1. Cd3Mg2STe4 in R3m: GGA-PBEsol conduction-band effective mass 0.10 m_e
2. titanium ruthenium aluminum nitride Ti3RuAl2N2 in P3m1, #156: DFT-LDA electronic DOS in a window of about ±0.2 eV centered on the Fermi energy 0.671 states/eV per atom